{"compound": "tetragonal MnLiAgS2", "space_group": "I-4m2, #119", "method": "GGA-PBEsol", "remark": "not the ground state", "heat of formation [eV per atom]": -0.3}